First-principles data

Mg₂Hg₂S₂SeTe [Cm, no. 8]; HSE06 (remark: doubtful); hole conductivity effective mass (directional harmonic mean): 0.482 m_0